Calculated properties

| compound | system | functional | B-N distance (bond to the leaving group) [Å] | B-F distance (new bond) [Å] | angle between the new bond and the bond to the leaving group [degrees] |
|---|---|---|---|---|---|
| second intermediate in the aqueous cleavage of the B-N bond of B(NH2)(OH)-NHB(NH2)2 (a cluster model of boron nitride) by HF | 3 further explicit waters, etchant at 1 mol/L, associative path; at this point: adduct | B3LYP-D4/C-PCM | 1.593 | 1.420 | 108 |